DFT results

When Zn2SiO4-III (Pnma) (+4.5% shear strain between [001] and [010]) is calculated with HSE, the minimum optical phonon frequency ω_min at the Γ point (imaginary modes negative) is 70.09 cm⁻¹.
When Au2AgIn2Sn (P-4m2, No. 115) (under biaxial strain of -2.25% in the (001) plane, other dimensions fixed) is calculated with r²SCAN, the density of states within about 0.2 eV of the Fermi energy is 0.332 states/eV per atom and the mean in-plane stress (negative in compression) is -4.104 GPa.
When SnSi2P3 (P1) is calculated with r²SCAN (remark: doubtful: it includes the strain energy of another functional's geometry), the formation energy per atom is -0.1 eV/atom.
We ran HSE on Cu2ZrSeS2 (Cm, No. 8) and found that its mean interatomic distance between sulfur and its 4 nearest neighbouring atoms is 2.436 Å and its mean interatomic distance between selenium and its 4 nearest neighbouring atoms is 2.565 Å.
We ran GGA-PBEsol on Zr2VC3 (P-3m1, No. 164) and found that its minimum optical phonon frequency ω_min at the Γ point (imaginary modes negative) is 159.2 cm⁻¹, its phonon contribution to the basal-plane electrical resistivity at 300 K is 74.97 uOhm cm, its phonon-limited resistivity along the c axis at 300 K is 47.61 uOhm cm, its e-ph coupling constant is 0.743 and its electron mean free path λ (300 K) is 2.351 nm.
We ran r²SCAN on In5Ga2P3Sb4 (R3m, No. 160) (remark: doubtful; metallic, and in good metals electrons carry most of the heat; the lattice part leaves out scattering by electrons, so may be too high) and found that its 300 K lattice thermal conductivity (LTC) transverse to the c axis is 5.920 W/m·K.
We ran r²SCAN+rVV10 on silver gallium telluride (P3m1, No. 156) (in the InGaTe2 lattice) and found that its minimum optical phonon frequency ω_min at the Γ point (imaginary modes negative) is -49.41 cm⁻¹.
When W4Mo (Fmmm, No. 69) (uniaxial strain ε = +1.6% along [010]) is calculated with EAM (force field) (remark: without LO-TO splitting), the highest optical phonon frequency at Γ is 255 cm⁻¹.
We ran SevenNet-l3i5 (machine-learned potential) on strontium scandate (Cmcm, No. 63) and found that its formation energy per atom is -3.3 eV/atom.
We ran r²SCAN on ScPt2Al3 (P6/mmm, No. 191) (in the YPt2Al3 lattice) and found that its ρ0 × λ (∥ c) is 14.13 10⁻¹⁶ Ω m².
When VRu2 (Immm, No. 71) (+1.6% isotropic strain within the (100) plane) is calculated with OFR2, the density of states within about 0.2 eV of the Fermi energy is 1.355 states/eV per atom, the mean carrier speed at the Fermi energy is 3.223 10⁵ m/s, the energy relative to the unstrained structure is 9.479 meV atom⁻¹ and the mean in-plane stress (negative in compression) is 7.487 GPa.
We ran PBEsol+D3(BJ) on B4AsSb3 (I-42m, No. 121) (remark: doubtful: it includes the strain energy of another functional's geometry) and found that its formation energy per atom is 0.3 eV/atom.
We ran rVV10 on Sn2ZrS3Se3 (P3m1, No. 156) (pressure: 2 GPa) (remark: without LO-TO splitting) and found that its highest optical phonon frequency at Γ is 319 cm⁻¹.
When TiMoC (Pmn21) is calculated with LDA, the average volume per atom is 12 A^3/atom.
We ran rVV10 on TiMo3S5Te3 (P3m1) and found that its average volume per atom is 22 A^3/atom.
Experimentally, GeSe (Pnma) has a formation enthalpy of -50.3 kJ/mol (298.15 K, fluorine combustion calorimetry). When germanium monoselenide (Cmcm, No. 63) is calculated with PET-OMAD-S (machine-learned potential) (remark: doubtful: it includes the strain energy of another functional's geometry), the formation energy per atom is -0.2 eV/atom.
When RbAuI2 (P63/mmc, No. 194) is calculated with GGA-PBEsol, the average electronic part of the relative permittivity is 2.678, the polarization-averaged long-wavelength refractive index is 1.636 and the optical birefringence (extraordinary minus ordinary) is 0.350.
We ran MACE-MPA-0 (machine-learned potential) on ZrRhPdAu (Pmmm, No. 47) and found that its Voigt–Reuss–Hill shear modulus is 80.92 GPa, its modulus of elasticity (Hill average) is 213.8 GPa, its Hill-averaged Poisson ratio is 0.321, its speed of sound (longitudinal, polycrystalline) is 4.971 km s⁻¹, its S-wave velocity of the polycrystalline material is 2.552 km s⁻¹ and its Debye temperature derived from elastic moduli is 333.4 K.
When Au2Cu3AgIn2 (C222) is calculated with HSE (remark: doubtful), the density of states within about 0.2 eV of the Fermi energy is 0.267 states/eV per atom.
We ran WC on SnSi9 (I-4, No. 82) and found that its average volume per atom is 21 A^3/atom.
When ScIn2AlN4 (R-3m) is calculated with PET-MAD-S 1.6 (machine-learned potential), the Voigt–Reuss–Hill shear modulus is 118.6 GPa, the modulus of elasticity (Hill average) is 300.4 GPa, the elastic stiffness constant C11 is 390.1 GPa, the elastic stiffness constant C12 is 150.0 GPa, the elastic stiffness constant C13 is 102.5 GPa and the elastic stiffness constant C33 is 438.2 GPa.
We ran r²SCAN on Ba2SrCaTe4 (P2/m, No. 10) and found that its formation energy per atom is -2.0 eV/atom.
We ran GGA-PBEsol on SnSi3CGe3 (R3m, No. 160) and found that its average volume per atom is 20 A^3/atom.
We ran r²SCAN on KAgTe (P63/mmc, No. 194) and found that its formation energy per atom is -0.8 eV/atom.